First-principles data

Crystal & Space group & Case & Theory & Result \\
\hline
tetragonal lanthanum copper gold germanide (LaCuAuGe2) & I-4m2 & - & hybrid DFT (HSE06) & computed band gap 0.00 eV \\
ScInAl2Sb4 & P3m1 & 2 + 2 superlattice & MS0 & density of states within about 0.4 eV of the Fermi level 0.285 states/eV per atom \\
nickel tin telluride (Ni2SnTe2) & - & two-dimensional (2D) nanosheet & r²SCAN+rVV10 & work function 5.14 eV \\
monoclinic Gd2 K1 Rb1 S2 Se2 & Pm & superlattice with 2/2 periodicity & LC-ωPBE & net magnetic moment 1.75 μB/atom \\
cubic Mg-Nb-Fe compound MgNbFe2 & Fm-3m & - & MACE-MPA-0 (machine-learned potential) & bulk modulus 156 GPa \\
monoclinic scandium indium niobium oxide (ScInNb2O8) & P21 & superlattice with 2/2 periodicity & DFT (PBEsol) & formation energy -2.66 eV/atom \\
orthorhombic Cu-Ti-In compound Cu6TiIn & Pmm2 & superlattice with 1/1 periodicity & HISS & density of states within about 0.4 eV of the Fermi level 0.292 states/eV per atom \\
trigonal Au-In-Bi compound Au2In2Bi & P-3m1 & - & DFT (r2SCAN) & density 10.99 g/cm³; mean distance to the nearest neighbour 2.834 Å; lattice constant a 4.583 Å; lattice constant c 6.914 Å; mean distance from Bi to its 6 nearest neighbours 3.096 Å \\